DFT results

With RPBE//r2SCAN+rVV10, we obtain for the etch reaction SnF4(s) + CH4(g) → SnF3(CH3)(g) + HF(g) of crystalline SnF4 [I4/mmm] (remark: only r2SCAN+rVV10 has a lab check's verdict) a ΔE_rxn per atom removed (overall reaction) of 0.56 eV.
With r2SCAN+rVV10, we obtain for the reaction La* + 3 F* + 2 SiI4(g) → La vacancy + LaFI2(g) + 2 SiFI3(g) at a top La atom (originally bonded to 9 F) on LaF3(0001) (1.33 nm² cell) (remark: this method missed its lab check on which materials etch) a ΔE_rxn per atom removed (overall reaction) of 5.22 eV.
Calculations on the etch reaction ZrF4(s) + 3 HI(g) → ZrFI3(g) + 3 HF(g) of crystalline ZrF4 [C2/c] with RPBE//r2SCAN+rVV10 (remark: only r2SCAN+rVV10 has a lab check's verdict) yield a ΔE_rxn per atom removed (overall reaction) of 1.44 eV.
With HSE06-D3(BJ)//r2SCAN+rVV10, we obtain for the reaction Li* + F* + PMe3(g) → Li vacancy + LiF(PMe3)(g) at a top Li atom (originally bonded to 5 F) on LiF(100) (1.18 nm² cell) (remark: not checked against measurements) a ΔE_rxn per atom removed (overall reaction) of 3.46 eV.
Calculations on the etch reaction Co(s) + 2 HCl(g) + TMEDA(g) → CoCl2(TMEDA)(g) + H2(g) (TMEDA = tetramethylethylenediamine) of solid cobalt [P63/mmc] with r2SCAN+rVV10 yield a ΔE_rxn per atom removed (overall reaction) of -1.47 eV.
With HSE06-D3(BJ)//r2SCAN+rVV10, we obtain for the reaction In* + 3 F* + 3 SiCl4(g) → In vacancy + InCl3(g) + 3 SiFCl3(g) at a top In atom (originally bonded to 3 O and 3 F) on fluorinated bixbyite In2O3(111), with 3.4 F per nm² (1.78 nm² cell) (remark: r2SCAN+rVV10 missed its lab check on which materials etch) a ΔE_rxn per atom removed (overall reaction) of 2.77 eV.
Calculations on the reaction Al* + 3 F* + 3 HNMe2(g) → Al vacancy + Al(NMe2)3(g) + 3 HF(g) at a top Al atom (originally bonded to 4 F and 2 O) on amorphous form of AlOF (rebuilt surface, 1.39 nm² simulation cell) with rev-vdW-DF2//r2SCAN+rVV10 (remark: r2SCAN+rVV10 missed its lab check on which materials etch; one site of one small amorphous model) yield a ΔE_rxn per atom removed (overall reaction) of 7.69 eV.
With RPBE//r2SCAN+rVV10, we obtain for the etch reaction AlF3(s) + 2 PMe3(g) → AlF3(PMe3)2(g) of crystalline AlF3 [R-3c] (remark: only r2SCAN+rVV10 has a lab check's verdict) a ΔE_rxn per atom removed (overall reaction) of 0.21 eV.